Task: estimate the HSE06 result for Ag1 C6 Cu2 K3 (No. 12) (remark: doubtful: it includes the strain energy of another functional's geometry).
Answer: energy of mixing from KCuC2 and KAgC2 in the P4/mmm structure 0.621 meV/atom